formula & symmetry & theory & result \\
\hline
C$_{30}$H$_{37}$NO$_{6}$ & P1 & r2SCAN+rVV10 shifted to the HSE06 gap & refractive index at 589 nm for light polarized at 34° to a 1.63; refractive index at 589 nm in a direction 54° from the b axis 1.72; refractive index at 589 nm at 45° to the c axis 1.80 \\
Sr$_{2}$MgAu$_{3}$Ga$_{4}$ & P$\bar{4}$m2 & DFT-r2SCAN & hyperbolic bandwidth 0.00 eV; average interband contribution to Im(ε) in the 800–2500 nm range 28 \\
TlMn(SO$_{4}$)$_{2}$ & P$\bar{1}$ & r2SCAN+U & largest magnetic moment from the spin density integrated over an atomic sphere 3.41 Bohr magnetons \\
Sc$_{2}$Pd$_{3}$In & P$\bar{3}$m1 & DFT-r2SCAN & mean Sc Bader volume 10.6 Å3; mean Pd Bader volume 22.1 Å3; mean In Bader volume 18.1 Å3 \\
C$_{12}$H$_{13}$B$_{2}$N & P$\bar{1}$ & r2SCAN+rVV10 & distance between the nearest carbon and hydrogen atoms 1.08 Å; distance between the nearest hydrogen and boron atoms 1.20 Å; distance between the nearest carbon and nitrogen atoms 1.35 Å; shortest C–C bond length 1.37 Å \\
Yb2GeS4 & P21/m & DFT-HSE06 & calculated energy band gap 1.82 eV \\
Y$_{2}$Nb$_{2}$C$_{3}$ & C2/m & DFT-r2SCAN & interband contribution to ε$_{2}$ at 0.5 eV 14; interband contribution to ε$_{2}$ at 0.75 eV 24; interband contribution to ε$_{2}$ at 1 eV 26; interband contribution to ε$_{2}$ at 1.25 eV 20; interband contribution to ε$_{2}$ at 1.5 eV 18; interband contribution to ε$_{2}$ at 2 eV 14 \\
Y2Ni4InGe3 & P-4m2 & DFT-r2SCAN & Y 4d partial density of states at the Fermi level per eV per Y atom 0.61; Ni 3d partial density of states at the Fermi level per eV per Ni atom 0.59; In 5s partial density of states at the Fermi level per eV per In atom 0.037; In 5p partial density of states at the Fermi level per eV per In atom 0.28; Ge 4s partial density of states at the Fermi level per eV per Ge atom 0.024; Ge 4p partial density of states at the Fermi level per eV per Ge atom 0.35 \\